Calculated properties

compound & symmetry & functional & bulk modulus [GPa] \\
\hline
Mo4Al3Ge5 & P1 & r2SCAN & 176 \\
La$_{2}$MgO$_{4}$ & Cmce, No. 64 & r2SCAN & 129 \\
InAl$_{3}$As$_{4}$ & I$\bar{4}$2m, No. 121 & r²SCAN+rVV10 & 73 \\
Rh$_{4}$Cd$_{3}$Pb & Im$\bar{3}$m, No. 229 & PBEsol & 165 \\
Mg$_{2}$HgPo$_{3}$ & Fdd2, No. 43 & r2SCAN & 33 \\
CsCu$_{2}$AsO$_{4}$ & I$\bar{4}$2d, No. 122 & r²SCAN+U & 13 \\
Cs5AgSi3Te9 & P213 & r²SCAN+rVV10 & 10 \\
BeGeN2 & Pna21 & r²SCAN+rVV10 & 211 \\
MgGa$_{2}$GeN$_{4}$ & Pc, No. 7 & r2SCAN & 179 \\
InSn$_{4}$Sb$_{7}$ & P3m1, No. 156 & r²SCAN+rVV10 & 30 \\
Si3B3O9N & R32 & r2SCAN & 41 \\
SrCeV$_{2}$O$_{8}$ & P2$_{1}$/c, No. 14 & r²SCAN+U & 86 \\
ErPt2 & Fd-3m & r2SCAN & 185 \\
Pb$_{2}$YAgTe$_{4}$ & Cmmm, No. 65 & r²SCAN+rVV10 & 47 \\
Si$_{13}$As$_{9}$ & P2/m, No. 10 & r2SCAN & 19 \\
LaAuPb & P63mc & r2SCAN & 68 \\
Mg$_{3}$Ta$_{4}$ReAu$_{4}$ & P4/mmm, No. 123 & r2SCAN & 140 \\
Cs$_{2}$CuAuO$_{2}$ & P4$_{2}$/mnm, No. 136 & r²SCAN+U & 27 \\
Mo$_{2}$CuIn$_{8}$ & P4/mmm, No. 123 & r2SCAN & 84 \\
ScZr$_{3}$C$_{4}$ & Pm$\bar{3}$m, No. 221 & r2SCAN & 213 \\
Ta3Mo3N4 & Amm2 & PBEsol & 338 \\
CdZnTe$_{2}$ & P$\bar{4}$m2, No. 115 & r²SCAN+rVV10 & 47 \\
Sc2VMoC4 & P63/mmc & PBEsol & 235 \\
NaNbO$_{2}$ & R3m, No. 160 & r2SCAN & 160 \\